DFT results

r²SCAN+rVV10 gives Cu2FeTiSe4 in #121 a largest spin moment on one atom of 3.294 μB. AM05 gives SrBr2 in #136 (remark: without LO-TO splitting) a highest zone-center phonon of 139 cm-1.